Calculations on the transition state for conversion of Ti(NH2)2Br2 and NH3 into Ti(NH2)3Br and HBr by homogeneous vapor-phase protonolysis (singlet reaction channel) with ωB97X-D3(BJ) yield a bond-breaking Ti···Br distance of 4.07 Å, a Mayer bond order of the breaking Ti–Br bond of 0.05, a bond-breaking H···N distance of 1.58 Å, a Mayer bond order of the breaking H–N bond of 0.20, an incipient Ti–N bond distance of 1.94 Å and a Mayer bond order of the forming Ti-N bond of 0.93. With ωB97X-D3(BJ), we obtain for the gas-phase proton-transfer reaction TiH2Br2 + H2 → TiH3Br + HBr a distance between the Ti and Br atoms of the reacting bond in the first reactant of 2.31 Å, a Mayer bond order of the reacting Ti-Br bond in the first reactant of 1.17, a q(Ti) (Hirshfeld, reactant 1) of 0.41 e, a length of the H-H bond of the second reactant that undergoes reaction of 0.76 Å and an order of the reacting hydrogen-hydrogen bond in the second reactant from Mayer analysis of 1.00.